Calculated properties

- Al0.6875Ga0.3125N/AlN on Al0.54Ga0.46N(10−10): HSE06 + spin-orbit coupling ΔEc (AlN relative to Al₀.₆₈₇₅Ga₀.₃₁₂₅N) 0.467 eV, calculated Eg(Al₀.₆₈₇₅Ga₀.₃₁₂₅N) 4.67 eV, calculated Eg(AlN) 5.49 eV
- InP/AlAs heterojunction, (001) orientation, at the in-plane lattice constant of In₀.₉₆Ga₀.₀₄P: HSE06 + spin-orbit coupling ΔEc (AlAs relative to InP) 0.316 eV, ΔEv (InP relative to AlAs) -0.0431 eV, calculated Eg(InP) 1.39 eV, calculated Eg(AlAs) 1.67 eV
- In0.4375Ga0.5625As/In0.3125Al0.6875As on In0.25Ga0.75As(001): HSE06 + spin-orbit coupling ΔEc (In₀.₃₁₂₅Al₀.₆₈₇₅As relative to In₀.₄₃₇₅Ga₀.₅₆₂₅As) 0.767 eV, ΔEv (In₀.₄₃₇₅Ga₀.₅₆₂₅As relative to In₀.₃₁₂₅Al₀.₆₈₇₅As) 0.389 eV, calculated Eg(In₀.₄₃₇₅Ga₀.₅₆₂₅As) 0.747 eV, calculated Eg(In₀.₃₁₂₅Al₀.₆₈₇₅As) 1.90 eV
- MgS/Zn₀.₂₅Mg₀.₇₅S₀.₆₈₇₅Te₀.₃₁₂₅ heterojunction, (001) orientation, at the in-plane lattice constant of GaAs: HSE06 + spin-orbit coupling ΔEc (Zn₀.₂₅Mg₀.₇₅S₀.₆₈₇₅Te₀.₃₁₂₅ relative to MgS) -0.201 eV, calculated Eg(MgS) 4.53 eV, calculated Eg(Zn₀.₂₅Mg₀.₇₅S₀.₆₈₇₅Te₀.₃₁₂₅) 2.47 eV
- β-Al0.5In0.25Ga1.25O3/β-Al1.5In0.25Ga0.25O3 on β-Al0.5In0.25Ga1.25O3(001): a dielectric-dependent hybrid + spin-orbit coupling ΔEc (β-Al₁.₅In₀.₂₅Ga₀.₂₅O₃ relative to β-Al₀.₅In₀.₂₅Ga₁.₂₅O₃) 0.644 eV, calculated Eg(β-Al₀.₅In₀.₂₅Ga₁.₂₅O₃) 5.11 eV, calculated Eg(β-Al₁.₅In₀.₂₅Ga₀.₂₅O₃) 6.15 eV
- Ga₀.₅In₀.₅As/Al₀.₂₅In₀.₇₅P heterojunction, (001) orientation, at the in-plane lattice constant of In₀.₂₅Al₀.₇₅As: HSE06 + spin-orbit coupling ΔEc (Al0.25In0.75P relative to Ga0.5In0.5As) 0.583 eV, ΔEv (Ga0.5In0.5As relative to Al0.25In0.75P) 0.657 eV, calculated Eg(In₀.₅Ga₀.₅As) 0.727 eV, calculated Eg(In₀.₇₅Al₀.₂₅P) 1.97 eV
- In0.5Ga0.5Sb/AlAs0.125Sb0.875 on In0.25Al0.75Sb(001): HSE06 + spin-orbit coupling ΔEc (AlAs₀.₁₂₅Sb₀.₈₇₅ relative to In₀.₅Ga₀.₅Sb) 0.535 eV, ΔEv (In₀.₅Ga₀.₅Sb relative to AlAs₀.₁₂₅Sb₀.₈₇₅) 0.440 eV, calculated Eg(In₀.₅Ga₀.₅Sb) 0.271 eV, calculated Eg(AlAs₀.₁₂₅Sb₀.₈₇₅) 1.25 eV
- Cd₀.₃₁₂₅Zn₀.₆₈₇₅Se/Zn₀.₈₁₂₅Cd₀.₁₂₅Mg₀.₀₆₂₅Se heterojunction, (001) orientation, at the in-plane lattice constant of Zn₀.₇₅Cd₀.₂₅Se: HSE06 + spin-orbit coupling ΔEc (Zn0.8125Cd0.125Mg0.0625Se relative to Cd0.3125Zn0.6875Se) 0.199 eV, ΔEv (Cd0.3125Zn0.6875Se relative to Zn0.8125Cd0.125Mg0.0625Se) 0.0503 eV, calculated Eg(Zn₀.₆₈₇₅Cd₀.₃₁₂₅Se) 1.91 eV, calculated Eg(Zn₀.₈₁₂₅Cd₀.₁₂₅Mg₀.₀₆₂₅Se) 2.16 eV
- In0.3125Al0.1875Ga0.5N/AlN on GaN(0001): HSE06 + spin-orbit coupling ΔEc (AlN relative to In₀.₃₁₂₅Al₀.₁₈₇₅Ga₀.₅N) 2.01 eV, calculated Eg(In₀.₃₁₂₅Al₀.₁₈₇₅Ga₀.₅N) 2.33 eV, calculated Eg(AlN) 5.08 eV
- Al₀.₅In₀.₅As/Ga₀.₉₃₇₅In₀.₀₆₂₅Sb heterojunction, (001) orientation, at the in-plane lattice constant of In₀.₆₂₅Al₀.₃₇₅As: HSE06 + spin-orbit coupling ΔEc (Ga0.9375In0.0625Sb relative to Al0.5In0.5As) 0.363 eV, ΔEv (Al0.5In0.5As relative to Ga0.9375In0.0625Sb) -1.09 eV, calculated Eg(In₀.₅Al₀.₅As) 1.35 eV, calculated Eg(In₀.₀₆₂₅Ga₀.₉₃₇₅Sb) 0.621 eV
- Zn₀.₅Hg₀.₅Se/GaAs heterojunction, (110) orientation, at the in-plane lattice constant of In₀.₂₅Ga₀.₇₅As: HSE06 + spin-orbit coupling (remark: this method failed a lab check: barrier for electrons) ΔEc (GaAs relative to Zn0.5Hg0.5Se) 0.549 eV
- SrHfO₃/PbTi₀.₅Zr₀.₅O₃ heterojunction, (001) orientation, at the in-plane lattice constant of SrZr₀.₅Hf₀.₅O₃: a dielectric-dependent hybrid + spin-orbit coupling (remark: this method failed a lab check: barrier for electrons) ΔEc (PbTi0.5Zr0.5O3 relative to SrHfO3) -2.00 eV